formula  system  functional  remark  forward barrier [eV]  reaction energy (final less initial state) [eV]
near-interface In dangling bond back-bonded to two As and two O atoms at Al2O3 on In-terminated InAs(001)  1.0 Å into the InAs from interface 1, the upper cation-terminated (001) face of InAs against Al2O3, total charge 0, reaction: In• + HF → In-F + H  HSE06  one path at one site in one model; the released atom ends up bonded, not free; an end point may not be fully relaxed; may include a change elsewhere in the stack; the path dips below its start; the reactants have a lower arrangement; a carrier stays in the bands, so the reacting atoms have another charge; not checked against measurements  0.41  0.09